DFT-r2SCAN predicts that Ti₄SnC₃ (titanium tin carbide) in P6₃/mmc, No. 194 has a room-temperature resistivity of 21.2 μΩ·cm.
DFT-r2SCAN gives Mg₂HfB₆ (magnesium hafnium boride) in P6/mmm, No. 191 a room-temperature resistivity of 10.5 μΩ·cm.
DFT-PBEsol predicts that LiCu₂O₃ (lithium copper oxide) in Pmmn, No. 59 has a room-temperature resistivity of 19.4 μΩ·cm.
DFT-PBEsol gives Mg₃Pd₆Sn intermetallic in P4/mmm, No. 123 a room-temperature resistivity of 18.2 μΩ·cm.
DFT-PBEsol predicts that NaCl-type ScBi has a room-temperature resistivity of 17.9 μΩ·cm.
DFT-r2SCAN gives Ni₃CuZn₄ intermetallic in I4/mmm, No. 139 a room-temperature resistivity of 5.1 μΩ·cm.
DFT-PBEsol gives ScTi₂N₃ (scandium titanium nitride) in P-3m1, No. 164 a room-temperature resistivity of 21.2 μΩ·cm.
DFT-r2SCAN gives Sc₆GeSe₅ in C2/m, No. 12 a room-temperature resistivity of 29.6 μΩ·cm.
DFT-r2SCAN predicts that DyLuZn₂Ga₂ intermetallic in P3m1, No. 156 has a room-temperature resistivity of 17.1 μΩ·cm.
DFT-PBEsol gives Sc3N2 in P-3m1 a room-temperature resistivity of 16.2 μΩ·cm.
DFT-r2SCAN predicts that CuPdTe2 in P-3m1 has a room-temperature resistivity of 18.3 μΩ·cm.
DFT-r2SCAN predicts that PtHg₄ intermetallic in Im-3m, No. 229 has a room-temperature resistivity of 20.7 μΩ·cm.